Within PBEsol, Co diffusion along the Σ17 (410)[001] symmetric tilt grain boundary in fcc Cu (remark: the same calculation in r2SCAN missed its lab check; may depend on the cell's width) is found to have an activation energy in the easiest direction minus the bulk's of -1.79 eV and an activation energy in the easiest direction minus the bulk's, plus the segregation energy of -1.80 eV.